Calculations on Sn3S4 (No. 12) with phonons at Γ and the response to a field (r²SCAN+rVV10) yield a static permittivity, as AMSET was given it of 36.7 and a polar phonon's effective energy of 23 meV.

Calculations on arsenopyrite-type RuSbTe (No. 14) with phonons at Γ and the response to a field (r²SCAN+rVV10) yield a static permittivity, as AMSET was given it of 29.8 and a polar phonon's effective energy of 30 meV.

Calculations on AlMg2AgSe4 (No. 121) with phonons at Γ and the response to a field (r²SCAN+rVV10) yield a static permittivity, as AMSET was given it of 7.3 and a polar phonon's effective energy of 38 meV.

Calculations on Al2MgSiN4 (No. 121) with phonons at Γ and the response to a field (r²SCAN+rVV10) yield a static permittivity, as AMSET was given it of 8.0 and a polar phonon's effective energy of 110 meV.

Calculations on SbSiTe3 (No. 148) (temperature: 600, bands: hse06, carriers: electrons, doping: 19) with phonons at Γ and the response to a field (r²SCAN+rVV10) yield a static permittivity, as AMSET was given it of 33.4 and a polar phonon's effective energy of 17 meV.

Calculations on thorium oxytelluride (No. 129) with phonons at Γ and the response to a field (r²SCAN+rVV10) yield a static permittivity, as AMSET was given it of 26.7 and a polar phonon's effective energy of 36 meV.

Calculations on Mg2NbN3 (C2/c) with phonons at Γ and the response to a field (r²SCAN) yield a static permittivity, as AMSET was given it of 32.6 and a polar phonon's effective energy of 70 meV.

With phonons at Γ and the response to a field (r²SCAN+rVV10), we obtain for Zn4RbP3 (No. 123) a static permittivity, as AMSET was given it of 19.8 and a polar phonon's effective energy of 26 meV.

With phonons at Γ and the response to a field (r²SCAN), we obtain for Ba3In2Te2S4 (Imm2) (temperature: 900, bands: hse06, carriers: holes, doping: 19) a static permittivity, as AMSET was given it of 12.3 and a polar phonon's effective energy of 20 meV.

Calculations on Cu2SiTe3 (No. 9) with phonons at Γ and the response to a field (r²SCAN+rVV10) yield a static permittivity, as AMSET was given it of 15.6 and a polar phonon's effective energy of 28 meV.

With phonons at Γ and the response to a field (r²SCAN+rVV10), we obtain for Cd4Te3Se (No. 25) a static permittivity, as AMSET was given it of 10.5 and a polar phonon's effective energy of 22 meV.

Calculations on Sn2BeMgP4 (No. 82) with phonons at Γ and the response to a field (r²SCAN+rVV10) yield a static permittivity, as AMSET was given it of 11.4 and a polar phonon's effective energy of 43 meV.